Calculated properties

When Ce2MnN3 (Immm) is calculated with r2SCAN meta-GGA, the mean Bader basin volume (Ce) is 16.8 Å³, the mean Bader basin volume (Mn) is 11.4 Å³ and the mean Bader basin volume (N) is 12.5 Å³.